Crystal	System	Functional	ΔE_relax (cation, neutral geometry → cation geometry) [eV]
gaseous GaCl(NMe3)	name: chloro(trimethylamine)gallium	ωB97M-V//ωB97X-D3(BJ)	-0.68